Calculated properties

compound & symmetry & system & theory & result \\
\hline
Hf5BN4 & I4/m & - & r2SCAN+rVV10 & interfacial adhesion work with MgO(001) computed using r2SCAN+rVV10 0.67 J/m²; interfacial energy with MgO(001) (r2SCAN+rVV10) 2.61 J/m²; r2SCAN+rVV10 wetting ratio with MgO(001) 0.17 \\
In4BiAs3 (indium bismuth arsenide) & P-43m & partner: MgO(001) & r2SCAN+rVV10 & interfacial adhesion work with MgO(001) computed using r2SCAN+rVV10 0.36 J/m²; r2SCAN+rVV10 wetting ratio with MgO(001) 0.32 \\
Li2NiSn2 intermetallic & I41/amd & - & r2SCAN+rVV10 & interfacial adhesion work with MgO(001) computed using r2SCAN+rVV10 0.76 J/m² \\
LaSi (lanthanum silicide) & Cmcm & - & r2SCAN+rVV10 & interfacial adhesion work with MgO(001) computed using r2SCAN+rVV10 0.55 J/m²; interfacial energy with MgO(001) (r2SCAN+rVV10) 1.57 J/m²; r2SCAN+rVV10 wetting ratio with MgO(001) 0.32 \\
Li2CaZn4 intermetallic & I4/mmm & - & r2SCAN+rVV10 & interfacial adhesion work with MgO(001) computed using r2SCAN+rVV10 0.69 J/m² \\
Ni2Ir intermetallic & Cmcm & partner: MgO(001), face: (1 3 1) & r2SCAN+rVV10 & interfacial adhesion work with MgO(001) computed using r2SCAN+rVV10 1.03 J/m²; r2SCAN+rVV10 wetting ratio with MgO(001) 0.20; interfacial energy with MgO(001) (r2SCAN+rVV10) 2.77 J/m² \\
Hf5Ge3 & P63/mcm & partner: MgO(001), face: (1 0 1) & r2SCAN+rVV10 & interfacial adhesion work with MgO(001) computed using r2SCAN+rVV10 1.23 J/m²; r2SCAN+rVV10 wetting ratio with MgO(001) 0.27 \\
YAu2Si (yttrium gold silicide) & Cmcm & - & r2SCAN+rVV10 & interfacial adhesion work with MgO(001) computed using r2SCAN+rVV10 0.91 J/m²; interfacial energy with MgO(001) (r2SCAN+rVV10) 1.89 J/m²; r2SCAN+rVV10 wetting ratio with MgO(001) 0.30 \\
Ge2Te3 & P-31m & - & r2SCAN+rVV10 & interfacial adhesion work with MgO(001) computed using r2SCAN+rVV10 0.33 J/m² \\
Y2FeCo2 intermetallic & Immm & - & r2SCAN+rVV10 & interfacial adhesion work with MgO(001) computed using r2SCAN+rVV10 0.58 J/m²; interfacial energy with MgO(001) (r2SCAN+rVV10) 2.10 J/m²; r2SCAN+rVV10 wetting ratio with MgO(001) 0.21 \\
TaNb intermetallic & Cmmm & partner: MgO(001), face: (1 1 0) & r2SCAN+rVV10 & interfacial adhesion work with MgO(001) computed using r2SCAN+rVV10 1.80 J/m²; r2SCAN+rVV10 wetting ratio with MgO(001) 0.30 \\
Sc3Hf5N8 (scandium hafnium nitride) & R-3m & - & r2SCAN+rVV10 & interfacial adhesion work with MgO(001) computed using r2SCAN+rVV10 0.72 J/m² \\
YCuAl intermetallic & P-62m & - & r2SCAN+rVV10 & interfacial adhesion work with MgO(001) computed using r2SCAN+rVV10 0.84 J/m² \\
B2 CoHf & - & partner: MgO(001), face: (0 0 1) & r2SCAN+rVV10 & interfacial adhesion work with MgO(001) computed using r2SCAN+rVV10 2.35 J/m² \\
Mn5Si3-type Y5Si3 & - & - & r2SCAN+rVV10 & interfacial adhesion work with MgO(001) computed using r2SCAN+rVV10 0.62 J/m²; interfacial energy with MgO(001) (r2SCAN+rVV10) 1.99 J/m²; r2SCAN+rVV10 wetting ratio with MgO(001) 0.23 \\
Sc5MoN6 (scandium molybdenum nitride) & C2/m & - & r2SCAN+rVV10 & interfacial adhesion work with MgO(001) computed using r2SCAN+rVV10 0.74 J/m²; interfacial energy with MgO(001) (r2SCAN+rVV10) 2.94 J/m²; r2SCAN+rVV10 wetting ratio with MgO(001) 0.15 \\
Zr6Cu16Al7 & Fm-3m & - & r2SCAN+rVV10 & interfacial adhesion work with MgO(001) computed using r2SCAN+rVV10 1.47 J/m²; r2SCAN+rVV10 wetting ratio with MgO(001) 0.34 \\
2H graphite (C) & - & - & r2SCAN+rVV10 & interfacial adhesion work with MgO(001) computed using r2SCAN+rVV10 0.36 J/m²; interfacial energy with MgO(001) (r2SCAN+rVV10) 1.11 J/m² \\
VPd2 intermetallic & Immm & - & r2SCAN+rVV10 & interfacial adhesion work with MgO(001) computed using r2SCAN+rVV10 0.83 J/m²; interfacial energy with MgO(001) (r2SCAN+rVV10) 2.66 J/m²; r2SCAN+rVV10 wetting ratio with MgO(001) 0.19 \\
β′-RuTa & - & - & r2SCAN+rVV10 & interfacial adhesion work with MgO(001) computed using r2SCAN+rVV10 2.51 J/m²; r2SCAN+rVV10 wetting ratio with MgO(001) 0.37 \\
Zr5Ge3 (zirconium germanide) & P63/mcm & - & r2SCAN+rVV10 & interfacial adhesion work with MgO(001) computed using r2SCAN+rVV10 1.15 J/m²; r2SCAN+rVV10 wetting ratio with MgO(001) 0.26 \\
Nb3Te4 (niobium telluride) & P63/m & partner: MgO(001) & r2SCAN+rVV10 & interfacial adhesion work with MgO(001) computed using r2SCAN+rVV10 0.73 J/m²; r2SCAN+rVV10 wetting ratio with MgO(001) 0.56 \\
CoZn3 intermetallic & I4/mmm & - & r2SCAN+rVV10 & interfacial adhesion work with MgO(001) computed using r2SCAN+rVV10 0.58 J/m²; interfacial energy with MgO(001) (r2SCAN+rVV10) 2.30 J/m²; r2SCAN+rVV10 wetting ratio with MgO(001) 0.18 \\